First-principles data

When O2 on the (0001) surface of ruthenium precovered with 5.9 oxygen atoms per nm² (1.02 nm² cell) is calculated with rev-vdW-DF2, the shortest O-Ru distance (adsorbate O, surface Ru) is 1.97 Å and the intra-adsorbate O–O bond length is 1.46 Å.